Computed values

fluorinated monoclinic HfO2(-111), with 18.3 F per nm², surface Hf atom (bonded to 3 O and 3 F, and to N of the adsorbate; 2.2 Å below the adsorbate-free surface's top heavy atom) beside intact adsorbed aniline, coverage 0.76 per nm²
functional: PBEsol ΔSCF on r²SCAN+rVV10 geometries
remark: its lab check passed, but had no case like this; the surface is metastable, as it has a lower form; its calibration, in a metal, may not carry over; a bond of the surface opens; less sure, as electrons probably drifted into a level that the hole pulls down; less sure for a transition metal in a compound
Hf 4f7/2 binding energy (referenced to the vacuum level of the adsorbate-free surface, calibrated to one measured line): 23.89 eV